Benchmark for Y3Ir2 (I4/mcm)

Band gap: calculated: r2SCAN 0.00 eV | experiment: 0 eV (a metal, no gap)